DFT results

Ag [Fm-3m], free-standing 0.71 nm thick (111) film, 3 atomic layers, with 6.9 O atoms/nm² adsorbed in an ordered layer on the top face / DFT-r2SCAN (remark: magnetic here, unlike the bulk, perhaps spuriously) / largest atomic magnetic moment: 0.47 μB / lowest atomic magnetic moment (negative if opposed to the largest): 0.01 μB / net sum of the atomic magnetic moments (per 7-atom cell): 0.68 μB
Si4O5N2 on Si(001), Si atom (bonded to 1 F at 1.62 Å and 3 Si at 2.34 to 2.46 Å; bonded to the added F; 1.2 Å into the Si from the interface) at an O vacancy with added 2 F (charge 0; 1.5 Å into the amorphous Si4O5N2 from the interface) in a stack / r²SCAN ΔSCF on HSE06 geometries (remark: atoms' shifts narrowly missed their lab check; one small model of the interface; the frozen core made Si's shifts 12% too large in test molecules) / core-level Si 2p binding-energy shift (relative to the mean line inside the Si without the defect): 1.21 eV
zinc-blende indium phosphide, Ir on the In site (Ir_In), global-minimum configuration found for each charge state / DFT-HSE06 (remark: the spin is unsure) / transition level above the valence band top at a hydrostatic volume change of -1.5% (+1/0): 0.666 eV / transition level above the valence band top at a hydrostatic volume change of +1.5% (+1/0): 0.683 eV / transition level above the valence band top at -2% biaxial strain in the (001) plane in the most favourable orientation (+1/0): 0.631 eV / transition level above the valence band top at +2% biaxial strain in the (001) plane in the most favourable orientation (+1/0): 0.496 eV / transition level above the valence band top at -1% strain under uniaxial stress along [110] in the most favourable orientation (+1/0): 0.604 eV / transition level above the valence band top at +1% strain under uniaxial stress along [110] in the most favourable orientation (+1/0): 0.657 eV
amorphous In-Zn oxide (In:Zn = 1:3), O atom (bonded to 2 In and 2 Zn; 3.47 Å from the defect) at an O vacancy holding one H (charge -1; as H on metal; the missing O was bonded to 3 In and 1 Zn; nearest metals In at 1.6 Å, In at 2.0 Å, Zn at 2.3 Å, In at 2.7 Å and In at 3.6 Å) / HSE06 on r²SCAN geometries (remark: such values missed their lab check; a learned potential made the glass; it may ionize in a larger cell; metals trap two of the electrons, and in HSE06 such forms are almost never as stable as charge +1) / quadrupole coupling C_Q of ¹⁷O: 1.66 MHz
cubic diamond (carbon), substitutional Co dopant (Co_C), charge -2, spin 3/2, about Td symmetry, nucleus: Co with 4 C at 1.78 Å, part of the defect and with the most spin / DD-PBE0 on HSE06 geometries (remark: transition-metal guests' couplings missed their lab check; the orbital term is left out, and may be large) / isotropic ⁵⁹Co hyperfine coupling a: -51.8 MHz / axial ⁵⁹Co hyperfine coupling b (A∥ = a + 2b): 0.00 MHz
AlN(0001) with 75% NH2 and 25% NH3 on the top-layer Al sites, F atom (in HF; bonded to H; accepting 2 H bonds from N, donating an H bond to N) of reacted ClF3 (split into ClF2 (with no bond to the surface) and F (on H)), coverage 1.00 × 10¹⁴ cm⁻² / HSE06 ΔSCF on r²SCAN+rVV10 geometries (remark: its lab check passed, but had no case like this; the slab has an unscreened polarization field; the slab's own field lowers the top's lines by roughly 0.55 eV against the substrate's; other products may be lower) / core-level F 1s binding energy (from the vacuum level of the adsorbate-free surface, calibrated to one measured line): 687.34 eV
copper (Cu) [No. 225], brittle cleavage along a (100) sheet of S solutes occupying Cu lattice sites, 3.92 S atoms/nm² (1 per 4 primitive surface cells), charge-neutral supercell, cleaved between atomic layers 1.79 Å apart / r²SCAN+rVV10 on r²SCAN geometries (remark: the same calculation in r2SCAN missed its lab check) / change in the relaxed work of separation per S atom (its segregation energy from the crystal to the new surface, negative if it embrittles): -1.49 eV / relative change in the relaxed work of separation (from the pure crystal's): -22.9 %
amorphous In-Ga-O with In:Ga = 1:5, Ga atom (bonded to 5 O; 3.14 Å from the defect) at interstitial H (charge -1; as a hydroxyl; nearest metals Ga at 2.4 Å, Ga at 2.6 Å, Ga at 2.7 Å, Ga at 2.7 Å and Ga at 2.8 Å) / DFT-r2SCAN (remark: such values missed their lab check; a learned potential made the glass; metals trap two of the electrons, and in HSE06 such forms are almost never as stable as charge +1) / quadrupole coupling C_Q of ⁷¹Ga: -10.8 MHz / field-gradient asymmetry η: 0.19
otherwise clean Ge(001) 2×1 surface with one substitutional Ga atom dimerised with the first atom, reaction H* + H* → H2(g) (recombinative desorption) at neighbouring atoms of two dimers in one row (Ge-H and Ge-H), lateral cell area of 2.56 nm² / r²SCAN+rVV10 (remark: not checked against measurements) / reaction energy (to the separated products): 1.21 eV / reaction energy (to the adsorbed products, before desorption): 1.34 eV
theta-aluminum oxide, Mg on the Al site (Mg_Al), charge +1, spin 1, on the Al site with 6 O at a mean 1.93 Å, about Cs symmetry, nucleus: O with 2 Al at 1.73 Å and 1 Mg at 1.94 Å, 2.82 Å from the atom with the most spin / r²SCAN on HSE06 geometries / quadrupole coupling eQVzz/h of ¹⁷O: 2.41 MHz / net spin on the atom (in its Voronoi cell): 0.077 electrons
HZO (HfZrO4) [No. 7], Co on the Hf site (Co_Hf), polar orthorhombic phase, Hf and Zr in alternate (001) planes, charge -1, spin 2, about C1 symmetry, nucleus: O with 2 Zr at 2.00 to 2.13 Å and 1 Co at 2.01 Å, 2.01 Å from the atom with the most spin / PBEsol on HSE06 geometries / isotropic ¹⁷O hyperfine coupling a: -13.9 MHz / axial ¹⁷O hyperfine coupling b (A∥ = a + 2b): -5.10 MHz / quadrupole coupling eQVzz/h of ¹⁷O: -2.86 MHz / net spin on the atom (in its Voronoi cell): 0.137 electrons
hexagonal lanthana, Si–Si complex (Si_La–Si_La), charge 0, atom: Si with 4 O at 1.64 to 1.67 Å, part of the defect / DFT-r2SCAN / Bader charge of Si (ground state): 3.15 e
amorphous In-Ga-Zn oxide (In:Ga:Zn = 1:2:1), O atom (bonded to 3 In; 2.96 Å from the defect) at an O vacancy holding two H (charge +2; as one H on metal and a hydroxyl; the missing O was bonded to 1 In, 1 Ga and 1 Zn; nearest metals Zn at 1.9 Å, Ga at 2.1 Å, In at 2.9 Å, Ga at 3.3 Å and Ga at 3.3 Å) / HSE06 on r²SCAN geometries (remark: such values missed their lab check; a learned potential made the glass) / quadrupole coupling C_Q of ¹⁷O: 5.26 MHz
wurtzite GaN [P63mc], Mn on Ga's site next to P on N's site, charge +1, spin 3/2, about Cs symmetry, nucleus: Mn with 3 N at 1.88 to 1.89 Å and 1 P at 2.21 Å, part of the defect and with the most spin / r²SCAN on HSE06 geometries (remark: transition-metal guests' couplings missed their lab check; the orbital term is left out, and may be large) / isotropic ⁵⁵Mn hyperfine coupling a: -44.1 MHz / axial ⁵⁵Mn hyperfine coupling b (A∥ = a + 2b): -8.45 MHz
the reaction Co(tmeda)Cl2* → Co(tmeda)Cl* + Cl* on Co/Si-terminated CoSi(100) precovered with 14.1 Si per nm², 1.56 nm² cell, tmeda: tetramethylethylenediamine / harmonic transition-state theory on optB88-vdW//rev-vdW-DF2 (remark: the same calculation in rev-vdW-DF2 missed its lab check on clean surfaces' barriers; the surface itself rearranges; an adsorbed state may be short-lived; may be too fast, as any rise to the separated fragments isn't counted) / log10 of the forward rate constant in s⁻¹ (200 °C): 12.5 / log10 of the forward rate constant in s⁻¹ (300 °C): 12.6 / log10 of the forward rate constant in s⁻¹ (400 °C): 12.7
the aqueous cleavage of the Ge-Ge bond of Ge(OH)2F-GeH3 (a cluster model of germanium) by F⁻, 3 further explicit waters, etchant at 1 mol/L, associative path / B3LYP-D4/C-PCM (remark: this method missed its lab check; B3LYP-D4 and ωB97M-V disagree, so the saddle may be misplaced; a lower path may exist; ωB97M-V's barriers for Ge and SiGe are far above those from measured etch rates) / Gibbs energy rise at 25 °C (between the two points that set ωB97M-V's barrier): 175.0 kJ/mol
the reactant complex of the gas-phase protolysis MnCp2 + CH3CH2OH → Mn(CH3CH2O)Cp + CpH, sextet / ωB97X-D3(BJ) (remark: a ground state's spin is unsure) / entropy at 298 K and 1 bar relative to the separated reactants: -153.2 J/(mol K)
α-cristobalite SiO2(101) with 4.9 single silanols per nm², reaction O-H* + InMe2(dmp) → O-InMe(dmp)* + CH4 (first ligand exchange; dmp = 3-dimethylaminopropyl), 1.63 nm² cell / r²SCAN+rVV10 (remark: this method missed its lab check on barriers) / activation barrier (from the adsorbed state): 0.65 eV / transition-state energy (relative to the separated reactants): -0.19 eV / reverse barrier (from the adsorbed products): 1.28 eV
m-HfO2 (-111) slab in vacuum (P21/c, 6 cation layers), with 2 H2O taken up on each face, doped with 1 Si for Hf per 44 Å² cell, dopants in the outermost cation layer / one-shot HSE06 on r²SCAN+rVV10 orbitals and geometries (remark: not checked against measurements; includes a lasting rearrangement of the host; sensitive to the arrangement of H; the k-mesh can miss a band edge) / ionisation energy (face near the dopants): 8.13 eV / ionisation energy (far face): 7.25 eV / electron affinity (face near the dopants): 2.29 eV / electron affinity (far face): 1.42 eV / theoretical band gap (counting any surface states): 5.83 eV
molybdenum (Mo) [No. 229], ordered alloy formed by replacing 1 out of every 16 Mo atoms with Ti, neutral Mo15Ti supercell, space group Pm-3m, uniaxial tension along [100], transverse stresses relaxed / DFT-r2SCAN (remark: not checked against measurements; earlier instabilities weren't tested; too small to tell from the k-mesh's error) / change in the ideal tensile strength from the pure host's: -0.4 %
zinc-blende GaAs [F-43m], Au on Ga's site, charge -2, atom: Ga with 4 As at 2.41 to 2.47 Å, 4.0 Å from the defect / DFT-r2SCAN / Bader charge of Ga (ground state): 0.65 e / change in the Bader charge of Ga (from the perfect crystal): -0.02 e
dimerized Si(100)-(2×1) with one NH2 at the same end of every dimer in the row and one H at the opposite end, etch step (*Si)2(*SiH)Si(NH2) + HBr(g) → (*Si)2SiBr(NH2) + *SiH2 (HBr breaking the Si-Si dimer bond), 1.18 nm² slab model / HSE06-D3(BJ)//r²SCAN+rVV10 (remark: r2SCAN+rVV10 missed its lab check on barriers; a higher saddle may lie on the way; a proton is already shared or passed in the adsorbed state) / activation barrier (from the adsorbed state): 1.55 eV
β-silicon nitride, Si–Ti complex (Si_N–Ti_Si), charge +3, spin 1, on the N site with 3 Si at a mean 1.74 Å, about Cs symmetry, nucleus: Ti with 6 N at 2.47 to 2.61 Å and 3 Si at 2.71 to 2.80 Å, part of the defect and with the most spin / PBEsol on HSE06 geometries (remark: transition-metal guests' couplings missed their lab check; the orbital term is left out, and may be large) / axial ⁴⁷Ti hyperfine coupling b (A∥ = a + 2b): -4.73 MHz
the reaction OH* → H* + O* on Ni/Si-terminated NiSi(111) precovered with 13.0 O per nm², 1.16 nm² cell / r²SCAN+rVV10//rev-vdW-DF2 (remark: the same calculation in rev-vdW-DF2 missed its lab check on clean surfaces' barriers; the surface itself rearranges; the layer rearranges into a lower form than its reference; an adsorbed state may be short-lived; the layer has a lower arrangement that the search missed; may include a further rebuilding of the surface) / reverse activation barrier from the separately adsorbed products: 1.17 eV